First-principles data

Task: estimate the a collision-limit estimate on CCSD(T)//PBE0-D3(BJ) result for the gas-phase reaction SnH3(CF3) → SnH3 + CF3 (remark: not checked against measurements).
Answer: log10 of an upper bound on the high-pressure rate constant in s⁻¹ at 200 °C -12.3, log10 of an upper bound on the high-pressure rate constant in s⁻¹ at 300 °C -7.0 and log10 of an upper bound on the high-pressure rate constant in s⁻¹ at 400 °C -3.3

Task: estimate the a collision-limit estimate on r2SCAN-D4//PBE0-D3(BJ) result for the gas-phase reaction Pt(iPrCp)2 → Pt(iPrCp) + iPrCp (remark: not checked against measurements).
Answer: log10 of an upper bound on the high-pressure rate constant in s⁻¹ at 200 °C -12.5, log10 of an upper bound on the high-pressure rate constant in s⁻¹ at 300 °C -6.4 and log10 of an upper bound on the high-pressure rate constant in s⁻¹ at 400 °C -2.2

Q: What does a collision-limit estimate on PBE0-D3(BJ) give for the gas-phase reaction TaEt3 → TaEt2 + Et (remark: not checked against measurements; a ground state's spin is unsure)?
A: The log10 of an upper bound on the high-pressure rate constant in s⁻¹ at 200 °C is -10.5, the log10 of an upper bound on the high-pressure rate constant in s⁻¹ at 300 °C is -5.3 and the log10 of an upper bound on the high-pressure rate constant in s⁻¹ at 400 °C is -1.6.

Task: estimate the a collision-limit estimate on r2SCAN-D4//PBE0-D3(BJ) result for the gas-phase reaction Zn(iBu)2 → Zn(iBu) + iBu (remark: not checked against measurements).
Answer: log10 of an upper bound on the high-pressure rate constant in s⁻¹ at 200 °C -8.7, log10 of an upper bound on the high-pressure rate constant in s⁻¹ at 300 °C -3.5 and log10 of an upper bound on the high-pressure rate constant in s⁻¹ at 400 °C 0.1